DFT results

Task: estimate the MACE-MPA-0 (machine-learned potential) result for monoclinic AlZnCuSe3 (Cm, no. 8).
Answer: lowest optical phonon frequency at Γ (imaginary shown as negative) 39.27 cm^-1

Task: estimate the rVV10 result for monoclinic C12H6Se6 (C2/c, no. 15) (at 6 GPa).
Answer: lowest optical phonon frequency at Γ (imaginary shown as negative) 50.77 cm^-1

Q: What does r2SCAN give for triclinic CsGeTaS5 (P-1, no. 2) (+3.6% biaxial strain in the (001) plane, other dimensions held)?
A: The calculated bandgap is 1.5 eV.
As measured, unstrained CsGeTaS5 (triclinic) has a band gap of 1.99 eV.

Q: What does rMS-RPBEl give for monoclinic HfSTe (P2_1/m, no. 11) (remark: doubtful: it includes the strain energy of another functional's geometry)?
A: The energy relative to the R-3m phase is -11.18 meV atom⁻¹.